Experiment gives CdS (hexagonal, P63mc) a bulk modulus of 59 GPa (polycrystal, 293 K). zinc-blende CdS in F-43m was studied in LDA, where its incompressibility equals 68 GPa. monoclinic Zn4SSeTe2 in Pm was studied in SevenNet-0 (machine-learned potential), where its incompressibility equals 49 GPa. Within LDA, IrCoGeSi in P21 (remark: doubtful) is found to have a DOS within ~0.2 eV of E_F of 0.267 states/eV per atom. Within revPBE, GeSi3O8 in P3 (remark: doubtful: it includes the strain energy of another functional's geometry) is found to have an enthalpy of formation of -2.37 eV/atom.